r2SCAN meta-GGA predicts that YNiIn2 [Cmcm, no. 63] has a solar absorptance of a flat surface of 45 %, a −ε′/ε″ (633 nm) of 0.02, a reflectivity at 633 nm of 53 %, a light transmittance τ_v of a layer of thickness 10 nm under daylight illumination of 27 %, a reflectance contrast between polarisations at 633 nm of 12 points and a mean interband contribution to Im ε between 800 and 2500 nm of 27.8.
r2SCAN+rVV10 gives Hg7Sb2 [R-3, no. 148] a solar absorptance of a flat surface of 29 %, a −ε′/ε″ (633 nm) of 0.62, a reflectivity at 633 nm of 75 %, a light transmittance τ_v of a layer of thickness 10 nm under daylight illumination of 14 %, a reflectance contrast between polarisations at 633 nm of 3 points and a mean interband contribution to Im ε between 800 and 2500 nm of 69.2.
r2SCAN meta-GGA predicts that Mo2IrB2 [P4/mbm, no. 127] has a solar absorptance of a flat surface of 42 %, a −ε′/ε″ (633 nm) of 0.00, a reflectivity at 633 nm of 54 %, a light transmittance τ_v of a layer of thickness 10 nm under daylight illumination of 15 %, a reflectance contrast between polarisations at 633 nm of 12 points and a mean interband contribution to Im ε between 800 and 2500 nm of 41.9.
r2SCAN meta-GGA gives PtBeSi [F-43m] a solar absorptance of a flat surface of 16 %, a −ε′/ε″ (532 nm) of 3.44, a reflectivity at 532 nm of 85 %, a light transmittance τ_v of a layer of thickness 10 nm under daylight illumination of 50 % and a reflectance contrast between polarisations at 532 nm of 0 points.